When rhombohedral ordered FeHf₀.₅Ti₀.₅O₃ (space group R3, rhombohedral) (4.5 GPa) is calculated with MACE-MPA-0 (machine-learned potential) (remark: doubtful: it relaxed to a cell whose proportions differ from the given one's by over 8%), the volume is 11.2 Å³/atom.